DFT results

| compound | space group | system | theory | remark | result |
|---|---|---|---|---|---|
| otherwise H-covered Si(001) with a (2×1) reconstruction | - | reaction Ga(CH3)3(g) → Ga(CH3)2* + CH3* (dissociative adsorption; Ga(CH3)2 goes to the Ge atom and CH3 to the Si atom) at the two atoms of one dimer (bare Si and bare Ge), A = 2.36 nm² per surface cell | rev-vdW-DF2//r2SCAN+rVV10 | not checked against measurements | adsorption energy before reaction (negative if bound) -0.62 eV; reaction energy (from the separated reactants to the product) -2.49 eV |
| freestanding (001)-oriented film of θ-phase Al2O3 (C2/m, 6 cation layers thick) | - | 2×1 slab supercell, top and bottom each binding 2 NH3 per 34 Å² cell, (hkl) in the 11.8 × 2.9 × 5.6 Å setting | r2SCAN+rVV10 | not checked against measurements | mean bond length of NH2 bound to 1 cation (at the surface) 1.84 Å; mean Bader charge of NH2 bound to 1 cation (at the surface) -0.76 e; mean bond length of O bound to 3 cations (at the surface) 1.78 Å; mean Bader charge of O bound to 3 cations (at the surface) -1.66 e; mean bond length of O bound to 4 cations (at the surface) 1.93 Å; mean Bader charge of O bound to 4 cations (at the surface) -1.68 e |
| Si52N56H16 model of Si-rich a-SiN:H with 13% hydrogen content | - | reaction Si-H + H2O → Si-OH + H2 of one molecule with one Si-H bond, at one 1.49 Å bond picked as typical, with the attacked Si bonded to 1 H, 1 N and 2 Si, and the leaving H to 1 Si, with the molecule beside it, before it reacts | r2SCAN+rVV10 | the glass is a bond-switching model | distance from the attacked Si to the leaving H 1.49 Å; distance from the attacked Si to the molecule's O 4.91 Å; distance from the molecule's O to the transferred H 0.98 Å; distance from the leaving H to the transferred H 3.99 Å |
| NF3 on amorphous Si3N4 (4.3 NH2 and 4.3 NH per nm²) | - | coverage 0.86 per nm², reacted: split into N2 (with N from the surface, unbound), 2 × F (on Si) and HF (with H from the surface, unbound), 3 F-N bonds opened | RPBE-D3//r2SCAN+rVV10 | not checked against measurements; one small patch, and a learned potential made the glass; the surface is metastable, as it has a lower form; other products may be lower | reactive adsorption energy from the gas (negative if exothermic) -7.96 eV |
| low-cristobalite SiO2 (101) facet terminated by single silanols at 4.9/nm² | - | C atom (in C3H9Al; bonded to 3 H and Al; C-Al 2.03 Å) of the adsorbed product of the step O-SiMe3* + Al2Me6 → O-Al2Me5* + SiMe4 (earlier: SiMe3(NMe2) binds at O-H and loses NMe2 as HNMe2), adsorbed at a surface density of 0.61 × 10¹⁴ per cm² | HSE06 ΔSCF on r2SCAN+rVV10 geometries | its lab check passed, but had no case like this; the product may have lower forms | core-level C 1s binding energy (from the vacuum level of the adsorbate-free surface, calibrated to one measured line) 289.73 eV |
| loss of O⁻ from ReOF on gas-phase electron attachment to leave neutral ReF | - | - | r2SCAN-D4//ωB97X-D3(BJ) | not checked against measurements; a ground state's spin is unsure | thermochemical threshold energy at 0 K 5.67 eV |
| SiCl4 adsorbed on NH2/NH3-terminated GaN(0001), 3 NH2 and 1 NH3 per 4 top Ga atoms | - | intact molecule, surface coverage 0.95 nm^-2 | RPA@PBEsol//r2SCAN+rVV10 | not checked against measurements; the slab has an unscreened polarization field; at best metastable, as a reacted form is lower in r2SCAN+rVV10 | adsorption energy (negative if bound) -0.28 eV |
| 2H-tungsten diselenide | #194 | substitutional F on the Se site (F_Se), atoms exchanged with reservoirs of the pure elements | HSE06 | not checked against measurements | formation energy with Fermi level in mid gap -0.15 eV; most stable charge with Fermi level in mid gap 0.00 e; formation energy with Fermi level at valence band top (charge +1) -0.87 eV; formation energy with Fermi level at valence band top (charge 0) -0.15 eV; formation energy with Fermi level at valence band top (charge -1) 1.26 eV |
| an isolated pair of neutral Si and Co atoms | - | lowest electronic state found, classical scattering by the repulsive part of the potential, by centre-of-mass energy | scalar-relativistic CCSD(T) | not checked against measurements; less sure, as one determinant describes the pair poorly | momentum-transfer cross section (at 100 eV) 2.82 Å²; momentum-transfer cross section (at 300 eV) 1.73 Å²; momentum-transfer cross section (at 1000 eV) 0.851 Å²; momentum-transfer cross section (at 3000 eV) 0.391 Å² |
| an adlayer of SiH on Si-terminated PtSi(011) (axes b < a < c) | - | 1.58 nm² cell | optB88-vdW//rev-vdW-DF2 | not checked against measurements; the surface itself rearranges; a forced packing, past saturation | mean formation energy per adsorbate (12.7 per nm², against SiH4(g) and H2(g)) 0.02 eV |
| molybdenum diphosphide | #36 | structure optimized with r2SCAN, axes chosen so that b > c > a | r2SCAN | - | ballistic conductance per area (across the (001) plane) 0.184 ×10¹⁵ S/m²; ballistic conductance per area (across the (100) plane) 0.165 ×10¹⁵ S/m²; ballistic conductance per area (across the (010) plane) 0.0916 ×10¹⁵ S/m²; ballistic conductance per area (across the (110) plane) 0.162 ×10¹⁵ S/m²; ballistic conductance per area (across the (101) plane) 0.168 ×10¹⁵ S/m²; ballistic conductance per area (across the (011) plane) 0.178 ×10¹⁵ S/m² |
| an intermediate of the gas-phase protolysis Ru(EtCp)(dmpd) + HCl → Ru(EtCp)Cl + Hdmpd | - | singlet, whose only reacting bonds are the old Ru-C and the new H-C; Hdmpd: 2,4-dimethyl-1,3-pentadiene, dmpd: 2,4-dimethylpentadienyl | ωB97X-D3(BJ) | - | H-C distance (bond that the reaction forms) 1.24 Å; H-C Mayer bond order (bond that the reaction forms) 0.59 |
| amorphous multicomponent oxide with In, Ga and Zn cations in a mole ratio of 3:2:1 | - | In atom (with a share of the trapped electrons; neighbours O at 2.13, 2.21 and 2.46 Å; nearest metal Ga at 2.89 Å; 3.28 Å from the defect) at interstitial H (charge -1; as a hydroxyl; nearest metals Ga at 2.4 Å, Zn at 2.6 Å, In at 2.7 Å, Ga at 2.8 Å and In at 2.9 Å) | r2SCAN ΔSCF | not checked against measurements; a learned potential made the glass; it may ionize in a larger cell; metals trap two of the electrons, and in HSE06 such forms are almost never as stable as charge +1; without the cell's charged background, about 0.2 eV higher per unit of positive charge | core-level In 3d binding-energy shift (relative to its element's mean in the defect-free film) -0.36 eV |
| HfO2 in non-crystalline form | - | reaction Hf-O + HBr → Hf-Br + H-O of one molecule with one Hf-O bond, one bond selected for low E_TS, r = 1.92 Å, CN(attacked Hf) = 7 O, CN(leaving O) = 2 Hf, θ(Hf–O–Hf) = 113° | r2SCAN+rVV10 | a learned potential made the glass; other bonds change too; the molecule falls apart with no barrier; the attacked bond doesn't fully break | zero-point correction to the reaction energy (from the free gas and the empty glass) 0.16 eV |
| Al in place of one Si atom in the top plane of the Ru/Si-terminated CsCl-type RuSi(110) surface | - | - | rev-vdW-DF2 | this method missed its lab check on pure metals | substitution energy (Al taken from solid Al, Si returned to solid Si) -0.32 eV; segregation energy (from the like site 4.2 Å deep, negative if this site is favored) 0.15 eV |
| the aqueous cleavage of the Y-O bond of Y(OH)2(H2O)-OY(OH)2(H2O) (a cluster model of Y2O3) by acid hydrolysis with H3O⁺ | - | 3 further explicit waters, etchant at 1 mol/L, hydrolysis | LC-ωPBE-D3(BJ)/SMD//B3LYP-D4 | this method missed its lab check; the metal has fewer neighbors than in many solids, so may react far more easily than its film; the metal may hold too few waters; ωB97M-V's barriers on metals are below measured ones; forms with a further bridge, which can be much lower, were left out | Gibbs energy barrier at 25 °C (largest rise from the reactants or any minimum reached first) 52.7 kJ/mol; log10 of the Eyring rate per bond in s⁻¹ (25 °C, 1 mol/L of etchant) 3.6 |